Calculated properties

- gas-phase protolysis Rh(cod)Cp + HBr → Rh(cod)Br + CpH, cod: 1,5-cyclooctadiene: ωB97X-D3(BJ) newly formed Rh–Br bond distance in product 1 2.40 Å, Mayer bond index for the Rh-Br bond formed in the first product 0.84, Hirshfeld charge of Rh in the first product 0.34 e, r(H–C) for the bond formed in the second product 1.11 Å, MBO of the newly formed H–C bond in product 2 0.92